Within LAK on r2SCAN geometries, an O atom (bonded to 3 In and 1 Zn; 3.99 Å from the defect) at an O vacancy (charge 0; the missing O was bonded to 3 In; nearest metals In at 1.8 Å, In at 1.9 Å, In at 2.4 Å, Zn at 3.0 Å and In at 3.8 Å) in a-InZnO (In:Zn = 5:1) (remark: such values missed their lab check; a learned potential made the glass) is found to have an electric quadrupole coupling constant C_Q of the O-17 nucleus of 1.34 MHz.
An O atom (bonded to 3 In and 1 Ga at 1.86 to 2.39 Å) in a-InGaO (In:Ga = 2:1) (defect-free, quenched sample 8) was studied in r2SCAN (remark: such values missed their lab check; a learned potential made the glass), where its electric quadrupole coupling constant C_Q of the O-17 nucleus equals 3.72 MHz and its EFG asymmetry parameter η equals 0.48.
An O atom (bonded to 3 In and 1 Zn at 2.07 to 2.37 Å) in a-InZnO (In:Zn = 2:1) (defect-free, quenched sample 8) was studied in HSE06 on r2SCAN geometries (remark: such values missed their lab check; a learned potential made the glass), where its electric quadrupole coupling constant C_Q of the O-17 nucleus equals -2.86 MHz.
An O atom (bonded to 3 In and 1 Ga; 2.74 Å from the defect) at an O vacancy (charge 0; the missing O was bonded to 2 In and 2 Ga; nearest metals Ga at 1.5 Å, In at 1.8 Å, In at 2.2 Å, Ga at 2.5 Å and Ga at 3.7 Å) in a-InGaO (In:Ga = 1:2) was studied in LAK on r2SCAN geometries (remark: such values missed their lab check; a learned potential made the glass), where its electric quadrupole coupling constant C_Q of the O-17 nucleus equals 3.84 MHz.